When cleavage through a sheet of Nb on Ti sites in the (100) plane of titanium nitride in Fm-3m (1 Nb per 4 primitive 2D cells (2.79 nm⁻²), neutral cell, 2.12 Å interlayer gap at the cut, mixed Ti/N termination on both sides, Nb at the relaxed free surface after fracture) is calculated with r²SCAN, the work function (of the face with Nb) is 2.77 eV.
When interstitially incorporated Ag in amorphous Al2O3 (q = 0, mean over supercells) is calculated with r²SCAN (remark: a learned potential made the glass), the Bader charge of Ag (at the start of migration) is 0.11 e, the net spin moment (at the start of migration) is 1 μB, the distance from Ag to its nearest atom (at the start of migration) is 2.37 Å and the strain energy of the glass (at the start of migration) is 0.36 eV.
When the V_O–Al_Si complex in sinoite (disilicon dinitride oxide) (minimum-energy configuration at every charge state) is calculated with r²SCAN (remark: not checked against measurements), the relaxation volume (charge +1, Fermi level at the valence band top) is 8.5 Å³, the relaxation volume (charge +1, Fermi level at the conduction band bottom) is 19.1 Å³, the slope of the formation energy with tensile biaxial strain in the (001) plane (charge +1, Fermi level at the valence band top) is -70 meV/% and the slope of the formation energy with tensile strain under uniaxial stress along [100] (charge +1, Fermi level at the valence band top) is 57 meV/%.
We ran r2SCAN+rVV10//rev-vdW-DF2 on the reaction Si3H8* → SiH3SiH2* + SiH3* on Ni-terminated δ-Ni2Si(100) (axes b < a < c) precovered with 2.9 PF3 per nm² (periodic surface cell of 1.05 square nanometres) (remark: the same calculation in rev-vdW-DF2 missed its lab check on clean surfaces' barriers; the layer rearranges into a higher form than its reference, and a lower one may exist; an adsorbate has partly split; it may split as it lands; the barrier may be too low, as DFT didn't follow the whole path) and found that its activation barrier from the adsorbed reactant is 0.40 eV.